DFT results

Sc₃MgCo₂ (space group P4/mmm, no. 123) was studied in r²SCAN, where its γ (most stable face and termination) equals 0.92 J m⁻² and its work function of the most stable termination of the lowest-energy surface equals 3.34 eV.
ordered Hf₀.₅Zr₀.₅Ge₂ (space group Amm2, no. 38) was studied in GGA-PBEsol, where its γ (most stable face and termination) equals 1.33 J m⁻².
Ba₄Cu (space group Cmce, no. 64) was studied in r²SCAN, where its γ (most stable face and termination) equals 0.28 J m⁻² and its work function of the most stable termination of the lowest-energy surface equals 2.50 eV.
Within r²SCAN, BaMnRuP₂ (space group P4/nmm, no. 129) is found to have a γ (most stable face and termination) of 0.71 J m⁻² and a work function of the most stable termination of the lowest-energy surface of 1.11 eV.
Hg2ZnTe3 (space group Cc) was studied in r2SCAN+rVV10, where its γ (most stable face and termination) equals 0.27 J m⁻².
Fe7Co (space group Im-3m) was studied in r²SCAN, where its γ (most stable face and termination) equals 2.54 J m⁻² and its work function of the most stable termination of the lowest-energy surface equals 4.93 eV.
Pd5Cu3 (space group Cmmm) was studied in r2SCAN+rVV10, where its γ (most stable face and termination) equals 1.80 J m⁻² and its work function of the most stable termination of the lowest-energy surface equals 5.19 eV.
Within LDA, Sc₄HfN₄ (space group I4/m, no. 87) is found to have a γ (most stable face and termination) of 1.55 J m⁻² and a work function of the most stable termination of the lowest-energy surface of 3.00 eV.
Within r²SCAN, Sr₂Nb₅O₉ (space group P4/mmm, no. 123) is found to have a γ (most stable face and termination) of 0.92 J m⁻² and a work function of the most stable termination of the lowest-energy surface of 2.99 eV.
MgZnSi₂As₄ (space group I4̄, no. 82) was studied in r²SCAN, where its γ (most stable face and termination) equals 0.72 J m⁻².
BiSc₆Te₅ (space group C2/m, no. 12) was studied in r2SCAN+rVV10, where its γ (most stable face and termination) equals 0.53 J m⁻².
Zr2MnFe3 (space group R-3m) was studied in r²SCAN, where its γ (most stable face and termination) equals 1.74 J m⁻² and its work function of the most stable termination of the lowest-energy surface equals 3.79 eV.